Computed values

α-cristobalite SiO₂(101) surface with 4.9 single silanol groups per nm², band of the Si-O stretch of OH bonded to Hf and Si (one mode per cell) at the reacting site before the step Hf-O-H* + SiMe3(NMe2) → Hf-O-SiMe3* + HNMe2 (earlier: HfCl4 binds at O-H and loses Cl as HCl, then H2O replaces the grafted group's Cl with OH, releasing HCl (three times)), simulation cell of 1.6 nm²; rev-vdW-DF2 (remark: such values missed their lab check in r2SCAN+rVV10); ν̃_harm 819 cm-1